formula; symmetry; case; theory; remark; result
Zr atom inserted into amorphous Pd80Si20; -; relaxed from the largest voids, mean over sites; r2SCAN; a learned potential made the glass; "QTAIM charge of Zr at the equilibrium position 1.82 e; atoms-in-molecules (AIM) volume of Zr at its stable site 12.4 Å³; atomic magnetic moment of Zr at a local energy minimum 0 μB; separation of the zirconium atom from its closest neighbor in the relaxed state 2.60 Å"
substitutional Zr on the W site in amorphous W4N; -; mean over sites; r2SCAN; a learned potential made the glass; "net atomic charge of Zr from Bader analysis 1.38 e; atomic volume of Zr from Bader analysis 12.8 Å³; magnetic moment on Zr 0 μB; nearest-neighbor distance of Zr 2.45 Å"
OH-terminated β-Ga2O3(010) with 5.8 terminal and 5.8 bridging hydroxyls per nm²; -; "Zr atom (in Cl3Zr; bonded to 3 Cl, and to 3 O of the surface) of the adsorbed product of the step O-H* + ZrCl4 → O-ZrCl3* + HCl, coverage 0.73 per nm²"; r²SCAN on r²SCAN+rVV10 geometries; the product may have lower forms; "Bader effective charge of zirconium in the ground state 2.56 e; Zr Bader charge (core-hole state, incl. hole charge) 2.53 e; gain in QTAIM electron population of the adsorbate due to the core hole (exaggerates the charge transfer) 0.46"
ordered Hf0.5Zr0.5O2; Pc; Al at the Hf position adjacent to La at the Zr position, polar orthorhombic phase, Hf and Zr in alternate (001) planes, charge -2, atom: Zr with 7 O at 1.99 to 2.32 Å, 3.8 Å from the defect; r2SCAN; -; "ground-state partial charge on zirconium from Bader analysis 2.64 e; defect-induced change in the Bader charge on zirconium -0.03 e"
RuAl; Pm-3m; Zr diffusion by exchange with a vacancy, on Al's site, paired with a vacancy of Al; r2SCAN; "a structure wasn't relaxed in its final electronic state; in the lowest pair an atom of Ru has filled the Al vacancy and left its own site empty"; "net atomic charge of Zr from Bader analysis, lowest-energy state 1.56 e; magnetic moment of Zr in the lowest-energy state 0 μB; relaxation volume Ω_rel of the lowest-energy state 6.8 Å³; nearest zirconium-ruthenium separation in the lowest-energy state 2.63 Å; nearest zirconium-aluminum separation in the lowest-energy state 2.97 Å"
NbC; Fm-3m; Zr diffusion by exchange with a vacancy, on Nb's site, paired with a vacancy of Nb; r2SCAN; -; "net atomic charge of Zr from Bader analysis, lowest-energy state 1.98 e; magnetic moment of Zr in the lowest-energy state 0 μB; relaxation volume Ω_rel of the lowest-energy state 0.1 Å³; nearest zirconium-carbon separation in the lowest-energy state 2.28 Å"
clean monoclinic ZrO2(-111) surface; -; "surface Zr atom (bonded to 6 O, and to O of the adsorbate; 1.3 Å below the adsorbate-free surface's top heavy atom) beside intact adsorbed H2O, coverage 0.75 per nm²"; r²SCAN on r²SCAN+rVV10 geometries; at best metastable, as a reacted form is lower; "Bader effective charge of zirconium in the ground state 2.66 e; Zr Bader charge (core-hole state, incl. hole charge) 2.71 e"
TiN(111)/o-Hf0.5Zr0.5O2/TiN(111) heterostructure with extra O at an areal density of 5.6 nm⁻²; -; "Zr atom (bonded to 5 O at 2.01 to 2.19 Å; 2.1 Å from the defect's centre; 3.0 Å into the orthorhombic Hf0.5Zr0.5O2 from the electrode's outer plane that the polarization points away from) at an O vacancy (4.0 Å into the orthorhombic Hf0.5Zr0.5O2 from the electrode's outer plane that the polarization points away from) in a stack"; r2SCAN; "one small model of the interface; the oxide has a head-to-head domain wall"; "Bader atomic charge QB(Zr) in the electronic ground state 1.90 e; number of extra electrons on the core-ionised atom in bands within approximately 1 eV of the Fermi level 0.69"